DFT results

orthorhombic Au<sub>3</sub>Ca<sub>4</sub>Si (Pmm2) by r2SCAN meta-GGA => plasma frequency 3.34 eV, rms Fermi velocity 4.52 ×10⁵ m/s, resistivity times mean free path 21.6 ×10⁻¹⁶ Ω m², lowest plasma frequency 2.48 eV, highest plasma frequency 4.06 eV, resistivity times mean free path along best axis 14.2 ×10⁻¹⁶ Ω m²
tetragonal MoV<sub>2</sub>B<sub>2</sub> (P4/mbm) by r2SCAN meta-GGA => plasma frequency 3.83 eV, rms Fermi velocity 4.11 ×10⁵ m/s, resistivity times mean free path 14.5 ×10⁻¹⁶ Ω m², lowest plasma frequency 3.55 eV, highest plasma frequency 4.34 eV, resistivity times mean free path along best axis 10.9 ×10⁻¹⁶ Ω m²
orthorhombic Pu<sub>2</sub>BeCaN<sub>4</sub> (Cmcm) by r2SCAN meta-GGA => plasma frequency 1.03 eV, rms Fermi velocity 1.99 ×10⁵ m/s, resistivity times mean free path 99.2 ×10⁻¹⁶ Ω m², lowest plasma frequency 0.63 eV, highest plasma frequency 1.48 eV, resistivity times mean free path along best axis 58.4 ×10⁻¹⁶ Ω m²
orthorhombic Ga<sub>4</sub>NiGd (Cmcm) by r2SCAN meta-GGA => plasma frequency 4.19 eV, rms Fermi velocity 6.19 ×10⁵ m/s, resistivity times mean free path 18.8 ×10⁻¹⁶ Ω m², lowest plasma frequency 3.00 eV, highest plasma frequency 4.91 eV, resistivity times mean free path along best axis 14.0 ×10⁻¹⁶ Ω m²